Li2Ag4ZnPb (#166), (0001)-plane biaxial strain: -2.4%
functional: PET-OMat-S (machine-learned potential)
mean atomic volume: 17.6 Å3/atom

WTe2, freestanding sheet
functional: PBE
CBM depth below vacuum: 3.63 eV

ScTlS2 (P63/mmc)
functional: PBE
ε(0): 30.5

In3AlO6 (R3), +1.6% biaxial strain in the (0001) plane
functional: PBE
a-axis length: 5.478 Å
c-axis lattice parameter: 14.07 Å
mass per unit volume: 6.367 g/cm^3
average distance from each atom to its closest neighbor: 2.033 Å
shortest bond length from O to its first coordination sphere: 1.952 Å
largest O–ligand distance in the first coordination shell: 2.325 Å